First-principles data

## Ca3Ga2P4 (C2/c), self-trapped hole
r2SCAN results
remark: no self-trapped carrier was found
energy gain upon self-trapping: 0.00 eV

## PbAs2O6 (P-31m), self-localized hole
r2SCAN results
remark: no self-trapped carrier was found
energy gain upon self-trapping: 0.00 eV